DFT results

Crystal	Space group	Case	Functional	Remark	Result	experiment
AlW	No. 67	-	DFT (LDA)	-	theoretical density 11.50 g/cc; mean nearest-neighbor separation 2.651 Å; unit-cell parameter a 3.169 Å; lattice parameter b 4.386 Å; cell length c 8.761 Å; average Al-site bond length (14 nearest neighbors) 2.898 Å	-
Heusler SnNi<sub>2</sub>Mn	-	-	DFT-PBE	-	theoretical density 8.693 g/cc; mean nearest-neighbor separation 2.623 Å; unit-cell parameter a 6.059 Å; average Ni-site bond length (8 nearest neighbors) 2.623 Å	a = 6.053 Å (L21, 298 K)
SnSi<sub>3</sub>O<sub>8</sub>	No. 12	-	DFT (LDA)	-	theoretical density 5.281 g/cc; mean nearest-neighbor separation 1.798 Å; unit-cell parameter a 8.508 Å; lattice parameter b 5.657 Å; cell length c 4.326 Å; β angle of the conventional unit cell 91.58 °	-
NbTaO<sub>5</sub>	No. 1	P1 order with 33% unlike pairs	DFT-PBE	doubtful: the cells may differ in a second way, such as a distortion that only some of them made, so their differences needn't come from the stated change	theoretical density 5.911 g/cc; mean nearest-neighbor separation 1.876 Å	-